DFT results

| crystal | space group | case | theory | formation energy of a 5 nm particle, from slabs that a learned potential relaxed and DFT didn't [eV per atom] |
|---|---|---|---|---|
| hexagonal La2Ni2Br | P-6m2 | - | r2SCAN, with faces that a learned potential relaxed and DFT didn't | -0.722 |
| Ca2AgCd3As4 | P-3m1 | - | r2SCAN, with faces that a learned potential relaxed and DFT didn't | -0.519 |
| hexagonal NaCo3Se3 | P63/m | - | r2SCAN, with faces that a learned potential relaxed and DFT didn't | -0.369 |
| LiInI3 | R-3 | - | optB88-vdW, with faces that a learned potential relaxed and DFT didn't | -0.736 |
| tetragonal ordered ZrSe0.5S0.5 | P42/n | - | r2SCAN, with faces that a learned potential relaxed and DFT didn't | -1.178 |
| hexagonal Ca3Ho3MnBi2 | P-62m | face: (0 0 1) | r2SCAN, with faces that a learned potential relaxed and DFT didn't | -0.344 |
| L12 TiCo3 | Pm-3m | - | PBEsol, with faces that a learned potential relaxed and DFT didn't | -0.050 |
| monoclinic PbS | P21/c | - | r2SCAN+rVV10, with faces that a learned potential relaxed and DFT didn't | -0.556 |
| tetragonal Sn2NbO4 | P42/m | - | r2SCAN, with faces that a learned potential relaxed and DFT didn't | -1.871 |
| orthorhombic DyGaO3 | Fddd | - | r2SCAN, with faces that a learned potential relaxed and DFT didn't | -2.874 |
| tetragonal Zr2Ge2SbTe | P4/nmm | - | r2SCAN+rVV10, with faces that a learned potential relaxed and DFT didn't | -0.632 |
| beta-SnWO4 | - | - | r2SCAN, with faces that a learned potential relaxed and DFT didn't | -1.950 |
| tetragonal WPt4 | I4/m | - | r2SCAN, with faces that a learned potential relaxed and DFT didn't | 0.059 |
| pyrochlore Lu2Sn2O7 | - | - | r2SCAN, with faces that a learned potential relaxed and DFT didn't | -2.624 |
| tetragonal NaGdOs3Si3 | P4/nmm | - | BEEF-vdW, with faces that a learned potential relaxed and DFT didn't | -0.276 |